Computed values

Within RPBE//r2SCAN+rVV10, the etch step (*N)2(*NH)SiF + HF(g) + NH3(g) → (*N)(*NH)SiF2 + *NH + NH3(g) (HF breaking the Si-N back bond (to *N), with NH3 as the proton's relay) on amorphous Si3N4 surface terminated with 4.3 NH2 and 4.3 NH per nm² (at the Si that starts bonded to F at 1.61, N at 1.70, N at 1.78 and N at 1.82 Å, whose 1.78 Å bond breaks, 1.16 nm² cell) (remark: not checked against measurements; one patch of a glass that a learned potential made; one site of one small amorphous model; the surface is metastable, as it has a lower form) is found to have a co-adsorption energy of both molecules before reaction (negative if bound) of -0.78 eV and a reaction energy (from the separated reactants to the separated products, at the best site found) of -1.71 eV. The etch step (*O)SiF3 + HF(g) + NH3(g) → *OH + NH3(g) + SiF4(g) (HF breaking the last Si-O back bond, with NH3 as the proton's relay; once the site has reacted with 1 HF) on hydroxylated α-quartz SiO2(0001) with 9.7 geminal silanols per nm² (1.44 nm² cell) was studied in ωB97M-V//r2SCAN+rVV10 (remark: not checked against measurements; a proton is already shared or passed in the adsorbed state), where its co-adsorption energy of both molecules before reaction (negative if bound) equals -1.18 eV. Within HSE06-D3(BJ)//r2SCAN+rVV10, the etch step (*Ge)2(*GeH)Ge(OH) + H2O(g) + H2O(g) → (*Ge)(*GeH)Ge(OH)2 + *GeH + H2O(g) (H2O breaking the Ge-Ge back bond, with a second H2O as the proton's relay) on dimerized Ge(100)-(2×1) with one terminal Ge-H bond per dimer atom (1.28 nm² cell) (remark: not checked against measurements) is found to have a co-adsorption energy of both molecules before reaction (negative if bound) of -0.92 eV, a reaction energy (from the separated reactants to the separated products) of 0.58 eV, a reaction energy (from the separated reactants to the adsorbed products, before desorption) of 0.11 eV and a desorption energy of the gaseous product of 0.47 eV.